Simulation summary

When Nb<sub>2</sub>AsP (Imm2) is calculated with GGA-PBE (remark: doubtful), the density of states within about 0.2 eV of the Fermi energy is 0.172 states/eV per atom.